r²SCAN predicts that orthorhombic ZrTa<sub>2</sub>Ru<sub>6</sub>In<sub>3</sub> (space group Cmmm) has a mean bond length at the Zr site for 8-fold coordination of 2.744 angstrom.
DSH predicts that tetragonal Rb<sub>2</sub>NaLiTe<sub>2</sub> (space group P-4m2) has a calculated lowest direct bandgap of 3.825 eV.
SCAN+rVV10 predicts that tetragonal La<sub>2</sub>InGe (space group P4/mmm) has a ΔE<sub>f</sub> of -0.8 eV per atom.
PBEsol predicts that cubic Hf<sub>2</sub>RuCu (space group Fm-3m) has a lowest ω<sub>opt</sub>(Γ) (< 0 if imaginary) of 118.8 1/cm.
MACE-MPA-0 (machine-learned potential) predicts that AuAl6Si2 (space group P-62m) has a K<sub>0</sub> of 91 GPa.
r²SCAN predicts that LaBiRuAlO6 (space group R3) (at 12 GPa) has a mean atomic volume of 11 Å³ per atom.
r²SCAN predicts that GaAlNSb (space group Pmc21) has a D(E) averaged from about 0.2 eV below to about 0.2 eV above E<sub>F</sub> of 0.171 states/eV per atom.
r²SCAN predicts that monoclinic Cs<sub>4</sub>AuCuAs<sub>2</sub> (space group C2/m) (under uniaxial strain of +1.5% in the [100] direction) (remark: without LO-TO splitting) has a maximum zone-center phonon frequency (no LO-TO splitting) of 261 1/cm.